{"compound": "AgSbS2", "space_group": "Pnma", "method": "r2SCAN+rVV10", "isochoric heat capacity C_V at T = 50 K [J/(mol K)]": 39.2, "isochoric heat capacity C_V at T = 100 K [J/(mol K)]": 65.6, "isochoric heat capacity C_V at T = 200 K [J/(mol K)]": 87.2, "isochoric heat capacity C_V at T = 298 K [J/(mol K)]": 93.6, "isochoric heat capacity C_V at T = 600 K [J/(mol K)]": 98.0, "isochoric heat capacity C_V at T = 1000 K [J/(mol K)]": 99.2}